Calculated properties

* bare m-HfO2(-111) surface, ordered monolayer of the carboxylic acid C12H22O2 (R-COOH → RCOO* + H*, R = undec-10-enyl, H* on a surface anion), molecules packed at 2.29 per nm², 1 to a cell: BEEF-vdW on rev-vdW-DF2 geometries (remark: this kind of calculation missed its lab check; such changes were mostly too negative) change in work function on coating (the step in the vacuum level, with no band bending) -1.27 eV
* Ti2C (Fd-3m), r2SCAN structure: r2SCAN ballistic conductance per area (across the (001) plane) 0.299 ×10¹⁵ S/m², ballistic conductance per area (across the (110) plane) 0.309 ×10¹⁵ S/m², ballistic conductance per area (across the (111) plane) 0.324 ×10¹⁵ S/m²
* [SiF4(OH)]- in aqueous media, singlet, trigonal-bipyramidal structure: B3LYP-D4/C-PCM with no outer waters O-H bond length of the most positive H 0.968 Å, zero-point energy 66.9 kJ/mol, coordination number of Si 5
* O_i in the W(110)-electrode/amorphous HfO2/W(110)-electrode stack with 6.2 nm⁻² of excess O, 1.4 Å from the terminating plane of the electrode at interface 2, density per area 8.8×10¹³ cm⁻²: HSE06 (remark: one site in one model; only its sign was checked against measurements) shift of the electron barrier (positive if the effective work function rises) 0.02 eV